Computed values

1. Ru (11-22) GB with S_i (site 1) + V_Ru (loose site): PET-MAD (a learned potential) E_seg per defect -1.34 eV, GB energy 0.252 J/m2, excess volume per unit area 0.740 angstrom
2. a Σ3(112) grain boundary in Mo with O in hole 2: PET-MAD (a learned potential) E_seg per defect -1.67 eV, GB energy -1.61 J/m2, excess volume per unit area 0.562 angstrom
3. Mo Σ3(112) CSL boundary with C solute in interstitial void no. 2 (3-fold simulation cell): PET-MAD (a learned potential) E_seg per defect -1.25 eV, excess volume per unit area 0.198 angstrom
4. O-doped Ru (10-12) GB (substitutional, tight site): PET-MAD (a learned potential) E_seg per defect -1.67 eV, excess volume per unit area 0.537 angstrom
5. a Σ13(510) grain boundary in Co, second form, with its roomy atom taken out and its tight atom taken out: PET-MAD (a learned potential) E_seg per defect -1.10 eV, GB energy 2.36 J/m2, excess volume per unit area 0.491 angstrom
6. a Σ13(320) grain boundary in Cu with S for its roomy atom: PET-MAD (a learned potential, grain ang: 16, relaxed ang: 12) E_seg per defect -0.606 eV, excess volume per unit area 1.05 angstrom
7. a Σ5(310) grain boundary in Cu with N in hole 1: r2SCAN (our DFT code, relaxing) E_seg per defect -0.5 eV, GB energy 0.565 J/m2, excess volume per unit area 0.466 angstrom, specific resistance 0.7813 fΩ m²
8. a Σ11(113) grain boundary in Ir with B in hole 1 and H in hole 2: PET-MAD (a learned potential) E_seg per defect -0.575 eV, GB energy -1.04 J/m2, excess volume per unit area 0.725 angstrom
9. Cu Σ5(210) GB + V_Cu (tight site, ×3 cell): PET-MAD (a learned potential) E_seg per defect -0.903 eV, GB energy 1.08 J/m2, excess volume per unit area 0.280 angstrom
10. a (10-11) grain boundary in Ru with Cl in hole 1 and Si for its tight atom: PET-MAD (a learned potential) E_seg per defect -0.403 eV, GB energy -0.58 J/m2, excess volume per unit area 2.41 angstrom
11. Ru (10-13) GB with one vacancy at the open site and one at the compressed site (2× supercell): r2SCAN (our DFT code, relaxing) E_seg per defect -0.365 eV, GB energy 2.62 J/m2, excess volume per unit area 0.584 angstrom, specific resistance 0.6169 fΩ m²
12. a (31-40) grain boundary in Ru with S in hole 1 and O for its roomy atom: PET-MAD (a learned potential) E_seg per defect -0.564 eV, GB energy 1.12 J/m2, excess volume per unit area 0.878 angstrom
13. Σ7(123) grain boundary in Co (structure 2) with P at interstitial site 1 and B at interstitial sites 2 and 3: r2SCAN (our DFT code, relaxing) E_seg per defect -1.47 eV, GB energy -1.49 J/m2, excess volume per unit area 0.816 angstrom
14. Σ5(210) grain boundary in Cu with O in hole 1 and S for its roomy atom and S for its tight atom: PET-MAD (a learned potential) E_seg per defect -0.453 eV, GB energy -0.553 J/m2, excess volume per unit area 3.14 angstrom
15. a Σ5(210) grain boundary in Ir with B in hole 1 and Cl for its roomy atom: r2SCAN E_seg per defect -1.63 eV, excess volume per unit area 1.63 angstrom
16. a Σ27(115) grain boundary in Cu with C in hole 1 and C in hole 2: PET-MAD (a learned potential) E_seg per defect -0.0661 eV, GB energy 0.65 J/m2, excess volume per unit area 0.828 angstrom
17. (10-14) grain boundary in Ru with C and S substituted at the large- and small-volume sites respectively: PET-MAD (a learned potential) E_seg per defect -0.211 eV, GB energy 1.30 J/m2, excess volume per unit area 1.34 angstrom
18. Σ11(113) grain boundary in Rh with P at interstitial site 1 and H at interstitial site 2: r2SCAN E_seg per defect -0.52 eV, GB energy -0.887 J/m2, excess volume per unit area 1.30 angstrom, specific resistance 0.6807 fΩ m²
19. (10-13) GB in Ru (configuration 2) with one C atom at interstitial site 1 and another replacing Ru at the expanded site: PET-MAD (a learned potential) E_seg per defect 0.339 eV, excess volume per unit area 0.860 angstrom
20. Σ5(210) grain boundary in Rh with P at interstitial site 1 and Si at interstitial site 2: r2SCAN (our DFT code, on a learned potential's structure, coarse mesh) E_seg per defect -1.23 eV, GB energy -0.966 J/m2
21. Σ13(510) grain boundary in W (second structure) with S at interstitial site 2: r2SCAN E_seg per defect -4.30 eV, excess volume per unit area 0.546 angstrom, specific resistance 1.160 fΩ m²
22. a Σ3(111) grain boundary in Cu with O in hole 1, in a 2-fold cell: r2SCAN E_seg per defect -0.558 eV, GB energy -0.779 J/m2, excess volume per unit area 0.665 angstrom, specific resistance 1.233 fΩ m²
23. a (10-13) grain boundary in Ru, second form, with B in hole 1 and B in hole 2 and B in hole 3: PET-MAD (a learned potential) E_seg per defect -1.18 eV, excess volume per unit area 1.03 angstrom
24. Co Σ5(210) GB with O inserted into cavity 1: PET-OMATPES (a learned potential) E_seg per defect -1.16 eV, GB energy 0.145 J/m2, excess volume per unit area 0.631 angstrom
25. (10-11) grain boundary in ruthenium with chlorine replacing the host atom at the more open site: PET-MAD (a learned potential) E_seg per defect -1.10 eV, excess volume per unit area 1.31 angstrom
26. a Σ17(334) grain boundary in W with Cl in hole 1 and Cl in hole 3 and its tight atom taken out: r2SCAN (VASP, on a learned potential's structure, coarse mesh) E_seg per defect -2.97 eV, GB energy -0.236 J/m2
27. H-decorated W Σ5(310) grain boundary (one H atom in each of interstitial voids 1 and 3): PET-MAD (a learned potential) E_seg per defect -1.07 eV, excess volume per unit area 0.479 angstrom
28. a Σ5(310) grain boundary in Mo with C in hole 1 and Cl for its roomy atom: PET-MAD (a learned potential) E_seg per defect -1.47 eV, GB energy -1.36 J/m2, excess volume per unit area 1.45 angstrom
29. a Σ5(210) grain boundary in Co with B in hole 1, in a 9-fold cell: PET-OMATPES (a learned potential) E_seg per defect -2.42 eV, GB energy 1.18 J/m2, excess volume per unit area 0.300 angstrom
30. Ir Σ9(221) GB + P (interstitial, site 1): PET-MAD (a learned potential, grain ang: 18, relaxed ang: 13) E_seg per defect -1.30 eV, excess volume per unit area 0.654 angstrom
31. Σ3(111) molybdenum grain boundary with carbon in interstice 1 and sulfur replacing the host atom at the tight site: PET-MAD (a learned potential) E_seg per defect -1.40 eV, excess volume per unit area 1.05 angstrom
32. Rh Σ11(113) with C_i at GB site 1: r2SCAN (our DFT code, relaxing) E_seg per defect -0.0424 eV, GB energy 0.431 J/m2, excess volume per unit area 0.518 angstrom, specific resistance 0.4291 fΩ m²